Computed values

- gas-phase reaction BCl3 + H2S → BCl2(SH) + HCl: transition-state theory on ωB97M-V//PBE0-D3(BJ) (remark: not checked against measurements; the barrier from the reactants' complex may be much higher) log10 of the effective first-order rate constant in s⁻¹ for 100 Pa of coreactant at 200 °C -7.2, log10 of the effective first-order rate constant in s⁻¹ for 100 Pa of coreactant at 300 °C -5.4, log10 of the effective first-order rate constant in s⁻¹ for 100 Pa of coreactant at 400 °C -4.1
- Si (elemental silicon), vanadium in an interstitial position, charge state +2, 3 unpaired electrons, free-carrier scattering neglected, defect concentration 1 × 10²⁰ cm⁻³, T = 300 K, RTA: HSE06 (partly with r²SCAN force constants) + T-matrix and Boltzmann transport (remark: the same calculation in r2SCAN missed its lab check on dopants that give free carriers; leaves out scattering by the defect's spin or reorientation) upper cutoff frequency for 50% of the cumulative phonon thermal conductivity 1.7 THz, phonon mean free path (MFP) at which cumulative κ reaches 50% of the total 1400 nm
- Si0.5Ge0.5(100)-(2×1) with one H per dimer atom, etch step (*Ge)(*GeH)(*Si)SiH + H2O(g) → (*Ge)(*Si)SiH(OH) + *GeH2 (H2O breaking the Si-Ge dimer bond), initial Si site coordination: 1 H at 1.49 Å + 1 Si at 2.36 Å + 2 Ge at 2.40/2.45 Å, A_cell = 1.22 nm²: ωB97M-V//r²SCAN+rVV10 (remark: not checked against measurements; one random arrangement of the alloy) pre-reaction adsorption energy, negative for a bound state -0.19 eV, E(product) − E(separated reactants) -0.79 eV, lowest reaction energy found among the sites, separated reactants to product -0.81 eV
- gaseous MoHF3, name: trifluorohydridomolybdenum: ωB97M-V//ωB97X-D3(BJ) Mo 4d component of the MO hosting the attached electron after geometry relaxation of the anion 71 %, F 2p component of the MO hosting the attached electron after geometry relaxation of the anion 16 %, H 1s component of the MO hosting the attached electron after geometry relaxation of the anion 5 %, Mo 5s component of the MO hosting the attached electron after geometry relaxation of the anion 4 %, r_rms (added-electron orbital, anion at its optimized geometry) 1.4 Å
- amorphous 1:4:1 indium-gallium-zinc oxide, O atom (neighbours Zn at 1.89 Å (which has 4 O), Ga at 2.03 Å (5 O), Ga at 2.29 Å (5 O); H at 0.995 Å; 1.0 Å from the defect) at interstitial H (charge 0; as a hydroxyl; nearest metals Ga at 2.1 Å, Ga at 2.4 Å, Zn at 2.4 Å, Ga at 2.6 Å and Ga at 3.3 Å): HSE06 on r²SCAN geometries (remark: a learned potential made the glass; it may ionize in a larger cell; this form is never the stable one in HSE06) local s spin magnetization inside the PAW sphere 0.009 electrons, p component of the local spin magnetization in the PAW sphere 0.057 electrons
- Ag self-diffusion along the Σ17 (410)[001] symmetric tilt grain boundary in fcc Ag: PBEsol (remark: the same calculation in r2SCAN missed its lab check) Ag vacancy migration energy along [001] 0.29 eV, Ag vacancy migration energy along [1-40] 0.48 eV, activation energy for Ag self-interstitial migration along [001] 0.06 eV
- amorphous SiO2 with one OH group to six Si (modelled as Si36O75H6), one He atom, at one cell's lowest site, centred 3.2 Å from the nearest atom of the undisturbed glass, closest contacts He to O 3.20 Å and He to O 3.21 Å: r²SCAN on r²SCAN+rVV10 geometries (remark: not checked against measurements; the glass is a bond-switching model) gas insertion energy E_ins (w.r.t. the free gas, negative for binding) -0.01 eV
- Zr-substituted AlN in the rocksalt structure (cation-site occupancy: 18.8% Zr, 6.25% compensating vacancies), no applied stress, one SQS realization with cell contents Al36Zr9N48: PBEsol (remark: the same calculation in r2SCAN+rVV10 missed its lab check) energy referenced to the wurtzite polymorph 92.3 meV per formula unit
- gaseous WOCl2, name: dichlorooxotungsten: r²SCAN-D4//ωB97X-D3(BJ) (remark: the singlet is spin-contaminated, so the true gap may differ much; a ground state's spin is unsure) singlet–triplet electronic energy gap (E_S − E_T) 0.01 eV
- an O vacancy holding one H in amorphous In-Ga-Zn oxide (In:Ga:Zn = 2:3:1), charge +1, with H bonded to Ga at 1.61 Å, Zn at 2.03 Å, and 2.51 Å from the nearest O: r2SCAN (remark: a learned potential made the glass; this method's wavenumbers just missed their lab check) wavenumber of the stiffest harmonic H mode 1678 cm-1, Bader net charge on hydrogen -0.44 e
- loss of CO from FeH2(CO) to give FeH2 in the gas phase: B2GP-PLYP-D3(BJ)//ωB97X-D3(BJ) (remark: not checked against measurements; a ground state's spin is unsure) BDE at 0 K 0.31 eV
- lone Sn atom on a substrate-free pristine 1H-WSe2 single layer: r²SCAN+rVV10 (remark: this method missed its lab check) binding energy at the most stable site, relative to the free atom (positive = bound) 0.98 eV, energy at the top of the pass-through barrier, relative to the atom far from the sheet 3.95 eV, most favourable site energy per Sn atom relative to bulk Sn 2.41 eV, ΔE_TS for passing through the sheet (ref. bulk Sn) 7.34 eV
- Mg at the Mo/SiO2 coincidence phase boundary, (110) plane of Mo against the O-terminated (0001) plane of α-quartz SiO2, interfacial solute density of one atom per 1.19 nm², 17:6 surface cells in coincidence at 4.7°, SiO2 side strained by -0.9% and -4.3%: RPBE (remark: not checked against measurements; an idealized interface, with no sites tried inside the SiO2; the partner has distorted) solute segregation energy to the lowest-energy site from a substitutional site in bulk Mo (negative if bound) -1.67 eV
- W(110) (clean surface), 1-hexyne adsorbed, 1.13 nm² periodic slab model: rev-vdW-DF2//r²SCAN+rVV10 (remark: this method missed its lab check on desorption) molecular E_ads, negative for exothermic adsorption -4.61 eV
- amorphous 2:1:3 indium-gallium-zinc oxide, O atom (bonded to 2 In and 2 Zn; 3.63 Å from the defect) at an O vacancy (charge +2; the missing O was bonded to 1 In, 1 Ga and 2 Zn; nearest metals Zn at 2.1 Å, Zn at 2.2 Å, In at 2.4 Å, Ga at 2.5 Å and In at 3.0 Å): r2SCAN (remark: such values missed their lab check; a learned potential made the glass) NQCC C_Q for ¹⁷O -3.22 MHz, electric field gradient asymmetry parameter 0.48
- bare Mo(110), reaction Ru(EtCp)(NC4H4) → C11H12NRu* + H* (by C-H scission; Ru(EtCp)(NC4H4) = (ethylcyclopentadienyl)(pyrrolyl)ruthenium), 1.12 nm² cell, gas at 10 Pa: transition-state theory on r²SCAN+rVV10 (remark: this method missed its lab check on sticking probabilities; the adsorbed molecule has a nearly broken bond; with estimated vibrations) k_B T² d ln k/dT for the reaction from the adsorbed state at 250 °C 0.42 eV, log10 of the prefactor of the reaction from the adsorbed state in s⁻¹ at 250 °C 12.5, log10 of the rate constant from the adsorbed state in s⁻¹ at 250 °C 8.4
- I41/amd TiO2 (anatase) as a freestanding (001) slab 6 cation layers thick, 3 adsorbed NH3 per face in a 2×2 cell (57 Å²): one-shot HSE06 on r²SCAN+rVV10 orbitals and geometries (remark: not checked against measurements; these methods wrongly put other TiO2 phases below rutile) total energy minus the energies of bulk rutile (P42/mnm) and isolated NH3 at 0 K 47.5 meV per cation, bulk energy difference ΔE (parent crystal minus P42/mnm rutile) -90.5 meV per cation
- InGaZnO4 (indium gallium zinc oxide) [#10], substitutional W on the In site neighboring the In vacancy, Ga and Zn ordered in rows, charge +1, spin 1/2, on the In site with 6 O at a mean 2.19 Å and the In site with 6 O at a mean 2.19 Å, about C1 symmetry, nucleus: W with 6 O at 1.80 to 2.17 Å, part of the defect, 5.23 Å from the atom with the most spin: DD-PBE0 on HSE06 geometries (remark: transition-metal guests' couplings missed their lab check; the isotropic part lacks core polarization) dipolar hyperfine constant T(¹⁸³W) (A∥ = A_iso + 2T) 0.03 MHz
- OH-terminated amorphous Al2O3 (7.2 OH nm⁻²), O atom (bonded to C, and to Al of the surface) of intact adsorbed butanal, at a coverage of 0.90/nm²: r²SCAN on r²SCAN+rVV10 geometries (remark: one small patch, and a learned potential made the glass; the surface is metastable, as it has a lower form) ground-state partial charge on O from Bader analysis -1.25 e
- fluorine incorporated in place of oxygen in an orthorhombic Hf0.5Zr0.5O2 thin-film stack contacted on both sides by TiN(111), interface 1, 1.1 Å from the electrode's outermost plane, site bonded to 3 Ti and 1 Zr, 6.3×10¹³ /cm²: LAK (remark: one site in one model; includes another atom's leaving its site; the oxide holds a little charge at the Fermi level; only its sign was checked against measurements) electron barrier shift (positive for an increase in effective work function) 0.00 eV
- diamond-cubic Ge [Fd-3m], Fe on Ge's site, net spin 5 μB at charge -1 and 4 μB at charge -2: HISS (remark: such values missed their lab check) E_em for electron capture at q = -1 (vertical, if radiative) 0.58 eV, vertical optical transition energy for electron ionization at q = -2 0.65 eV, classical (Franck-Condon) emission energy for radiative hole capture at charge -2 0.42 eV, optical ionization energy (vertical) for hole detrapping from charge -1 0.48 eV
- gas-phase reaction WCl4 → WCl3 + Cl: a collision-limit estimate on PBE0-D3(BJ) (remark: not checked against measurements) upper limit of log10 k∞ (k∞ in s⁻¹) at 200 °C -23.6, upper limit of log10 k∞ (k∞ in s⁻¹) at 300 °C -16.5, upper limit of log10 k∞ (k∞ in s⁻¹) at 400 °C -11.5
- rutile TiO2 with 1 La for Ti and 1 F for O in 16 formula units, lowest arrangement found, stress-free, space group Cm, the ideal rutile cell's axes a ≤ b: LDA (remark: not checked against measurements; the rutile cell is partly reconstructed; the rutile cell can't hold a distortion that may lower it) lattice parameter along the a axis 4.583 Å, b 4.587 Å, c 2.988 Å, volume per formula unit 31.40 Å3, largest absolute difference between a cell angle and 90° 1.1 deg
- H2O2-induced Ge–Ge bond oxidation in a GeH2(OH)-GeH3 cluster modeling elemental Ge under aqueous conditions, 3 extra explicit H2O, [etchant] = 1 M, multistep oxidation pathway: r²SCAN-D4/SMD//B3LYP-D4 (remark: this method missed its lab check; the change with temperature is unreliable; ωB97M-V's barriers for Ge and SiGe are far above those from measured etch rates) log10 of the per-bond transition state theory rate in s⁻¹ at 80 °C in 1 M etchant -4.0
- Cl on O's site in amorphous In-Zn oxide (In:Zn = 1:3), at an O site originally bonded to Zn at 1.97 Å, Zn at 1.99 Å, Zn at 2.06 Å, In at 2.22 Å: r2SCAN (remark: a learned potential made the glass; not checked against measurements; one site in one model) O-vacancy filling reaction energy vs. ½Cl2 (q_empty = 0, q_filled = +1, E_F at CBM, favorable below zero) -3.16 eV, O-vacancy filling reaction energy vs. ½Cl2 (q_empty = +2, q_filled = +1, E_F at CBM, favorable below zero) -2.33 eV
- amorphous In-Ga-Zn oxide (In:Ga:Zn = 1:1:2), Zn atom (bonded to 4 O; 3.77 Å from the defect) at an O vacancy (charge +2; the missing O was bonded to 1 Ga and 2 Zn; nearest metals Zn at 1.9 Å, Zn at 2.1 Å, Ga at 2.6 Å, Ga at 3.1 Å and Zn at 3.2 Å): r2SCAN (remark: such values missed their lab check; a learned potential made the glass) ⁶⁷Zn quadrupolar coupling constant C_Q 27.6 MHz, electric field gradient asymmetry parameter 0.46
- HfO2 over a SiO2 interfacial layer on Si(110), Si dangling bond (backed by three Si, a centre of the Pb family) near the interface, 0.7 Å into the Si from interface 1, the upper (110) face of Si against SiO2, total charge 0, reaction: Si• + H2 → Si-H + H: r2SCAN (remark: one path at one site in one model; the end was held apart, and is no minimum; the same calculation in HSE06 missed its lab check) energy of reaction (final minus initial state) 1.04 eV
- RhCl(CO)2 on Rh(111) with 23.8 preadsorbed B atoms per nm², periodic surface cell of 1.01 square nanometres: optB88-vdW//rev-vdW-DF2 (remark: the same calculation in rev-vdW-DF2 missed its lab check on clean surfaces; the surface itself rearranges; an adsorbed state may be short-lived; it may split as it lands; the layer has a lower arrangement that the search missed) adsorption energy E_ads (negative = bound) -3.97 eV, weakening of adsorption relative to the clean surface (positive if weaker) -0.44 eV
- the reaction Al(Me-amd)I2* → Al(Me-amd)I* + I* on Al/Sc-terminated Al3Sc(111), Me-amd: N,N'-dimethylacetamidinate: r²SCAN+rVV10//rev-vdW-DF2 (remark: the same calculation in rev-vdW-DF2 missed its lab check; an adsorbate has partly split) E_TS − E_IS, with the adsorbed reactant as initial state 0.13 eV
- I transfer from adsorbed cyclo[CH(SiI)CHCHCHCH] to the Si-terminated tetragonal MoSi2(112) surface to form adsorbed cyclo[CH(Si)CHCHCHCH]: r²SCAN+rVV10//rev-vdW-DF2 (remark: not checked against measurements) reaction energy relative to isolated adsorbed species, without coadsorbate interactions -0.01 eV
- β-trisilicon tetranitride [#176], substitutional Os on the Si site, N↑ − N↓ equivalent to 1 μB at q = -3 and 2 μB at q = -4: r2SCAN (remark: one charge is never the lowest (negative U); the spin is unsure; an unsure charge correction; such values missed their lab check) emission FWHM at 0 K for hole capture in charge state -4 0.53 eV
- the reaction CHC* → CH* + C* on Co/Si-terminated CoSi(100): RPBE//rev-vdW-DF2 E_TS − E_IS, with the adsorbed reactant as initial state 1.78 eV